Simulation summary

formula	symmetry	method	DOS within ~0.4 eV of E_F [states/eV per atom]
TiTaSi2	Pm	r2SCAN	0.484